Calculated properties

amorphous hafnium zirconium zinc oxide (Zr/(Hf+Zr+Zn) = 0.25, Zn/(Hf+Zr+Zn) = 0.08) by r²SCAN+rVV10 (remark: a learned potential made the glass) → Cahill–Pohl κ_min at 300 K 0.92 W m-1 K-1, high-temperature limit of the Cahill-Pohl minimum thermal conductivity 1.0 W m-1 K-1, longitudinal sound speed c_L 4.83 km/s, transverse speed of sound 2.52 km/s
amorphous B0.4C0.24N0.36:H (50 at.% H, mass density 1.810 g cm⁻³) by r²SCAN+rVV10 (remark: a learned potential made the glass; the glass is under strong stress) → Cahill–Pohl κ_min at 300 K 1.9 W m-1 K-1, high-temperature limit of the Cahill-Pohl minimum thermal conductivity 3.2 W m-1 K-1, longitudinal sound speed c_L 9.27 km/s, transverse speed of sound 4.84 km/s
amorphous silicon aluminum magnesium oxide (Al/(Si+Al+Mg) = 0.36, Mg/(Si+Al+Mg) = 0.08) by r²SCAN+rVV10 (remark: a learned potential made the glass) → Cahill–Pohl κ_min at 300 K 1.2 W m-1 K-1, high-temperature limit of the Cahill-Pohl minimum thermal conductivity 1.4 W m-1 K-1, longitudinal sound speed c_L 6.46 km/s, transverse speed of sound 3.74 km/s
amorphous hafnium niobium yttrium oxide (Nb/(Hf+Nb+Y) = 0.29, Y/(Hf+Nb+Y) = 0.12) by r²SCAN+rVV10 (remark: a learned potential made the glass) → Cahill–Pohl κ_min at 300 K 0.91 W m-1 K-1, high-temperature limit of the Cahill-Pohl minimum thermal conductivity 1.0 W m-1 K-1, longitudinal sound speed c_L 4.88 km/s, transverse speed of sound 2.55 km/s
amorphous Te-Ge-Se (33 at.% Ge and 20 at.% Se, balance Te) by r²SCAN+rVV10 (remark: a learned potential made the glass; its conductivities tend to be high) → Cahill–Pohl κ_min at 300 K 0.26 W m-1 K-1, high-temperature limit of the Cahill-Pohl minimum thermal conductivity 0.26 W m-1 K-1, longitudinal sound speed c_L 2.27 km/s, transverse speed of sound 1.25 km/s
amorphous silicon boron titanium oxide (B/(Si+B+Ti) = 0.45, Ti/(Si+B+Ti) = 0.05) by r²SCAN+rVV10 (remark: a learned potential made the glass; the cells have voids) → Cahill–Pohl κ_min at 300 K 0.92 W m-1 K-1, high-temperature limit of the Cahill-Pohl minimum thermal conductivity 1.0 W m-1 K-1, longitudinal sound speed c_L 4.91 km/s, transverse speed of sound 2.87 km/s
amorphous aluminum strontium hafnium silicon oxide (Sr/(Al+Sr+Hf+Si) = 0.22, Hf/(Al+Sr+Hf+Si) = 0.07, Si/(Al+Sr+Hf+Si) = 0.07) by r²SCAN+rVV10 (remark: a learned potential made the glass) → Cahill–Pohl κ_min at 300 K 1.1 W m-1 K-1, high-temperature limit of the Cahill-Pohl minimum thermal conductivity 1.2 W m-1 K-1, longitudinal sound speed c_L 5.89 km/s, transverse speed of sound 3.14 km/s
amorphous zirconium titanium bismuth oxide (Ti/(Zr+Ti+Bi) = 0.36, Bi/(Zr+Ti+Bi) = 0.14) by r²SCAN+rVV10 (remark: a learned potential made the glass) → Cahill–Pohl κ_min at 300 K 1.0 W m-1 K-1, high-temperature limit of the Cahill-Pohl minimum thermal conductivity 1.1 W m-1 K-1, longitudinal sound speed c_L 5.46 km/s, transverse speed of sound 2.84 km/s
amorphous Ti65Ga13La12Hf10 oxide by r²SCAN+rVV10 (remark: a learned potential made the glass) → Cahill–Pohl κ_min at 300 K 1.1 W m-1 K-1, high-temperature limit of the Cahill-Pohl minimum thermal conductivity 1.3 W m-1 K-1, longitudinal sound speed c_L 5.67 km/s, transverse speed of sound 3.06 km/s
amorphous As30Ge24Te46 by r²SCAN+rVV10 (remark: a learned potential made the glass; its conductivities tend to be high) → Cahill–Pohl κ_min at 300 K 0.27 W m-1 K-1, high-temperature limit of the Cahill-Pohl minimum thermal conductivity 0.27 W m-1 K-1, longitudinal sound speed c_L 2.35 km/s, transverse speed of sound 1.28 km/s
amorphous HZO (Hf:Zr = 56:44) by r²SCAN+rVV10 (remark: a learned potential made the glass) → Cahill–Pohl κ_min at 300 K 0.98 W m-1 K-1, high-temperature limit of the Cahill-Pohl minimum thermal conductivity 1.1 W m-1 K-1, longitudinal sound speed c_L 5.08 km/s, transverse speed of sound 2.72 km/s
amorphous hafnium silicon tantalum oxide (Si/(Hf+Si+Ta) = 0.27, Ta/(Hf+Si+Ta) = 0.1) by r²SCAN+rVV10 (remark: a learned potential made the glass) → Cahill–Pohl κ_min at 300 K 0.88 W m-1 K-1, high-temperature limit of the Cahill-Pohl minimum thermal conductivity 0.96 W m-1 K-1, longitudinal sound speed c_L 4.52 km/s, transverse speed of sound 2.51 km/s